Computed values

formula, functional, remark, result
Pt(001) in contact with CaF2(110) (fluorite structure), r2SCAN+rVV10 with HSE06 band edges, -, E_c − E_F at the interface 5.36 eV
amorphous Ti0.9Mg0.1O1.9 on 4H-SiC, r2SCAN with hybrid band edges, a learned potential made the glass, valence-edge offset (hole barrier) 1.95 eV
orthorhombic Ag3Sn(100)/cubic Laves phase HfMo2(111) interface, r2SCAN+rVV10, -, work of separation 3.55 J/m^2; minimum distance across the interface d_min 2.87 Å; Φ(Ag3Sn) − Φ(HfMo2) -0.26 eV
a-Si0.8Sm0.2O1.9/GaN, r2SCAN with hybrid band edges, a learned potential made the glass; this method failed a lab check: barrier for electrons; 4f levels left out, conduction-edge offset (Si0.8Sm0.2O1.9 relative to GaN) 3.711 eV
Pm-3m Ti3InN(100) on Fm-3m Fe3Al(100), r2SCAN+rVV10, -, work of separation 5.14 J/m^2; minimum distance across the interface d_min 1.96 Å; Φ(Ti3InN) − Φ(Fe3Al) -0.45 eV
orthorhombic YF3(101)/trigonal La2O2S(0001), r2SCAN+rVV10 with HSE06 band edges, -, E_v(YF3) - E_v(La2O2S) -3.98 eV; E_c(YF3) - E_c(La2O2S) 2.25 eV
a-HfO2 covered by CrMn, r²SCAN, a learned potential made the glass; this method failed a lab check: effective work function on HfO₂, "Φ_m,eff 3.994 eV"
cubic TiW(110) [bcc (110)]/Td-WTe2(001) interface, r2SCAN+rVV10, -, work of separation 1.62 J/m^2; minimum distance across the interface d_min 2.69 Å; Φ(TiW) − Φ(WTe2) -0.12 eV
Ni2In3/AlGaN2(0001), r²SCAN, -, areal energy density of the interface 1.68 J/m^2
P4/mmm MnAl(201) on P63/mmc BN(0001), r2SCAN+rVV10 with HSE06 band edges, this method failed a lab check: a barrier's change between two metals on one substrate, E_c − E_F at the interface 2.27 eV; E_F − E_v at the interface 3.24 eV
CsCl-type NdCd(100)/orthorhombic FeAl3Si2(001) interface, r2SCAN+rVV10, -, work of separation 2.98 J/m^2; minimum distance across the interface d_min 2.83 Å; Φ(NdCd) − Φ(FeAl3Si2) -1.79 eV
ScSi/β-Ga2O3(100), r²SCAN, -, areal energy density of the interface -3.81 J/m^2
Nb3Te on 6H-SiC(000-1), r2SCAN with HSE06 band edges, this method failed its lab check, E_c − E_F at the interface 1.42 eV; E_F − E_v at the interface 1.49 eV
amorphous Nb0.8Hf0.2O2.4 on InAs, dielectric-dependent PBE0, a learned potential made the glass; this method failed its lab check, "computed E_g,ins 5.139 eV"
cubic InSb(110)/chalcopyrite ZnSnSb2(110), r2SCAN+rVV10 with dielectric-dependent hybrid r2SCAN band edges, not checked against measurements, E_v(InSb) - E_v(ZnSnSb2) -0.04 eV; E_c(InSb) - E_c(ZnSnSb2) -0.29 eV
P21212 Pd7Se4(100) on P4/nmm CuMnAs(001), r2SCAN+rVV10, -, work of separation 2.94 J/m^2; minimum distance across the interface d_min 2.40 Å; Φ(Pd7Se4) − Φ(CuMnAs) 0.32 eV